* Ca2MnNi4Ge3 (C222), Sr substituting for Ca, 1 in 6: r²SCAN (remark: not the ground state) energy of substitution 0.40 eV
* Ta2Nb4C3N3 (#164), O incorporated on the N sublattice (next to 6 Ta), on 1 of 12 sublattice sites: PBEsol energy of substitution -1.11 eV
* ScBr2I (#12), Zr incorporated on the Sc sublattice, on 1 of 8 sublattice sites: TM (remark: doubtful: it includes the strain energy of another functional's geometry) energy of substitution 1.73 eV
* CrSbSe3 (#62), Hg incorporated on the Sb sublattice, on 1 of 8 sublattice sites: PBEsol energy of substitution 0.97 eV
* Ti2NbVO8 (#71), Ru incorporated on the Ti sublattice, on 1 of 8 sublattice sites: vdW-DF2 (remark: doubtful: it includes the strain energy of another functional's geometry) energy of substitution 5.76 eV
* AgAuS2 (#2), Cd incorporated on the Ag sublattice, on 1 of 9 sublattice sites: HSE06 (remark: doubtful: it includes the strain energy of another functional's geometry) energy of substitution -0.22 eV
* Ag3SF2 (C2/m), Br substituting for S, 1 in 5: vdW-DF-C09 (remark: doubtful: it includes the strain energy of another functional's geometry) energy of substitution -0.77 eV
* Sc4AuGa3 (#123), Pt incorporated on the Au sublattice, on 1 of 4 sublattice sites: r2SCAN+SOC energy of substitution -0.86 eV
* Pd3In2S2 (#166), N incorporated on the S sublattice, on 1 of 8 sublattice sites: SevenNet-l3i5 (machine-learned potential) energy of substitution 2.23 eV
* AuCuAl (#40), Pd incorporated on the Au sublattice, on 1 of 12 sublattice sites: HSE06 energy of substitution -0.95 eV
* MnCo2CuN (P2/m), Cr substituting for Cu, 1 in 6: r2SCAN+rVV10 (remark: doubtful: it includes the strain energy of another functional's geometry) energy of substitution 1.11 eV
* VGa3 (I4/mmm), Al substituting for Ga (site 2 of 2), 1 in 27: r2SCAN+rVV10 energy of substitution -0.26 eV
* KAg2 (#194), Rb incorporated on the K sublattice, on 1 of 12 sublattice sites: MACE-MPA-0 (machine-learned potential) energy of substitution 0.24 eV
* WC-type TaN, Ni incorporated on the Ta sublattice, on 1 of 18 sublattice sites: HSE06 energy of substitution 4.02 eV
* cubic CdSe (#216), Ge incorporated on the Cd sublattice, on 1 of 16 sublattice sites: r2SCAN+D3(BJ)-ATM (remark: doubtful: it includes the strain energy of another functional's geometry) energy of substitution 1.87 eV
* Sc2InS4 (I41/amd), O substituting for S, 1 in 16: BEEF-vdW (remark: doubtful: it includes the strain energy of another functional's geometry) energy of substitution -2.62 eV
* MoN (P3m1), Fe substituting for Mo, 1 in 18: PBEsol energy of substitution 0.36 eV
* Pb3CdSSe3 (#1), Ga incorporated on the Cd sublattice, on 1 of 4 sublattice sites: r²SCAN (remark: doubtful: the cells may differ in a second way, such as a distortion that only some of them made, so their differences needn't come from the stated change) energy of substitution 1.04 eV
* Pt4GaSi (#123), Zn incorporated on the Ga sublattice, on 1 of 4 sublattice sites: HSE06 energy of substitution 0.77 eV
* stannite Cu2ZnGeTe4, Sn incorporated on the Cu sublattice, on 1 of 8 sublattice sites: PET-OMAD-S (machine-learned potential) energy of substitution 1.15 eV
* InS (#58), Te incorporated on the S sublattice, on 1 of 16 sublattice sites: HSE06 (remark: doubtful: it includes the strain energy of another functional's geometry) energy of substitution 0.70 eV
* LaYSeS (#160), In incorporated on the Y sublattice, on 1 of 7 sublattice sites: HSE06 energy of substitution 3.35 eV
* Y6PtIn2 (#189), Zr incorporated on the Y sublattice (14-fold site), on 1 of 18 sublattice sites: HSE06 energy of substitution 0.41 eV
* Sr2Pd4Sn3As (P-4m2), Ag substituting for Pd (site 3 of 3), 1 in 16: HSE06 (remark: doubtful: it includes the strain energy of another functional's geometry) energy of substitution 1.22 eV
* LiNbO3 (#6), P incorporated on the O sublattice (2-fold site), on 1 of 18 sublattice sites: r²SCAN energy of substitution 6.15 eV
* Y4CuSn8 (#25), Sc incorporated on the Y sublattice (site 3 of 4), on 1 of 8 sublattice sites: r²SCAN energy of substitution 0.60 eV
* Nb2TiVO8 (#44), N incorporated on the O sublattice (site 1 of 4), on 1 of 24 sublattice sites: PBEsol energy of substitution 2.92 eV
* chalcopyrite ZnSnP2, Se incorporated on the Sn sublattice, on 1 of 10 sublattice sites: r²SCAN energy of substitution 2.56 eV
* Nb2MoRu (#225), Fe incorporated on the Mo sublattice, on 1 of 8 sublattice sites: MACE-MPA-0 (machine-learned potential) energy of substitution 0.47 eV
* D022 VPt3 (#139), Ir incorporated on the vanadium sublattice, on 1 of 8 sublattice sites: vdW-DF-C09 (remark: doubtful: it includes the strain energy of another functional's geometry) energy of substitution 1.83 eV
* NbMo2ReS8 (#25), N incorporated on the S sublattice (next to 1 Mo and 2 Nb), on 1 of 16 sublattice sites: r2SCAN+D3(BJ)-ATM energy of substitution 1.52 eV
* Zr10FeSb5 (C2), Sc substituting for Zr (6-fold site), 1 in 20: optPBE-vdW (remark: doubtful: it includes the strain energy of another functional's geometry) energy of substitution -0.10 eV